First-principles data

HSE06+SOC run on Sr4Mg3F14 [P-62m], p-type conduction (remark: The holes are so heavy that they may hop rather than move in bands, which the calculation assumes) finished: thermoelectric power at room temperature and a carrier density of 1e+18 cm⁻³ = 729 uV/K, thermoelectric power at room temperature and a carrier density of 1e+19 cm⁻³ = 531 uV/K, thermoelectric power at room temperature and a carrier density of 1e+20 cm⁻³ = 337 uV/K, thermoelectric power at room temperature and a carrier density of 1e+21 cm⁻³ = 166 uV/K
r2SCAN+SOC run on CaPtF6 [R-3], electrons (remark: The electrons are so heavy that they may hop rather than move in bands, which the calculation assumes) finished: thermoelectric power at room temperature and a carrier density of 1e+18 cm⁻³ = -808 uV/K, thermoelectric power at room temperature and a carrier density of 1e+19 cm⁻³ = -609 uV/K, thermoelectric power at room temperature and a carrier density of 1e+20 cm⁻³ = -411 uV/K, thermoelectric power at room temperature and a carrier density of 1e+21 cm⁻³ = -218 uV/K
r2SCAN+SOC run on Ba2P7Cl [P2_1/m], p-type conduction finished: thermoelectric power at room temperature and a carrier density of 1e+18 cm⁻³ = 546 uV/K, thermoelectric power at room temperature and a carrier density of 1e+19 cm⁻³ = 349 uV/K, thermoelectric power at room temperature and a carrier density of 1e+20 cm⁻³ = 166 uV/K, thermoelectric power at room temperature and a carrier density of 1e+21 cm⁻³ = 45 uV/K
HSE06+SOC run on P-AuBr, free carriers (electrons) finished: thermoelectric power at room temperature and a carrier density of 1e+18 cm⁻³ = -466 uV/K, thermoelectric power at room temperature and a carrier density of 1e+19 cm⁻³ = -274 uV/K, thermoelectric power at room temperature and a carrier density of 1e+20 cm⁻³ = -132 uV/K, thermoelectric power at room temperature and a carrier density of 1e+21 cm⁻³ = -72 uV/K
HSE06+SOC run on AgInGeSe4 [I-4], holes finished: thermoelectric power at room temperature and a carrier density of 1e+18 cm⁻³ = 443 uV/K, thermoelectric power at room temperature and a carrier density of 1e+19 cm⁻³ = 262 uV/K, thermoelectric power at room temperature and a carrier density of 1e+20 cm⁻³ = 158 uV/K, thermoelectric power at room temperature and a carrier density of 1e+21 cm⁻³ = 107 uV/K
r2SCAN+SOC run on Na2[B(OH)4]Cl [P4/nmm], electrons finished: thermoelectric power at room temperature and a carrier density of 1e+18 cm⁻³ = -403 uV/K, thermoelectric power at room temperature and a carrier density of 1e+19 cm⁻³ = -212 uV/K, thermoelectric power at room temperature and a carrier density of 1e+20 cm⁻³ = -68 uV/K
HSE06+SOC run on BiInTa2O8 [P-1], free carriers (electrons) finished: thermoelectric power at room temperature and a carrier density of 1e+18 cm⁻³ = -690 uV/K, thermoelectric power at room temperature and a carrier density of 1e+19 cm⁻³ = -492 uV/K, thermoelectric power at room temperature and a carrier density of 1e+20 cm⁻³ = -295 uV/K, thermoelectric power at room temperature and a carrier density of 1e+21 cm⁻³ = -106 uV/K
HSE06+SOC run on Sr5CaO6 [C2/m], p-type conduction finished: thermoelectric power at room temperature and a carrier density of 1e+18 cm⁻³ = 672 uV/K, thermoelectric power at room temperature and a carrier density of 1e+19 cm⁻³ = 475 uV/K, thermoelectric power at room temperature and a carrier density of 1e+20 cm⁻³ = 288 uV/K, thermoelectric power at room temperature and a carrier density of 1e+21 cm⁻³ = 150 uV/K